DFT results

Task: estimate the r²SCAN result for SiO2 in P41212 (α-cristobalite structure, in tension along [001], other stresses relaxed) (remark: past the first instability in r2SCAN).
Answer: interatomic distance of the most elongated Si-O neighbor pair at 16.2% strain in tension 1.615 Å, interatomic distance of the most elongated Si-O neighbor pair at 17.5% strain in tension 1.617 Å, interatomic distance of the most elongated Si-O neighbor pair at 20% strain in tension 1.621 Å, interatomic distance of the most elongated Si-O neighbor pair at 22.5% strain in tension 1.627 Å, interatomic distance of the most elongated Si-O neighbor pair at 25% strain in tension 1.633 Å and interatomic distance of the most elongated Si-O neighbor pair at 27.5% strain in tension 1.640 Å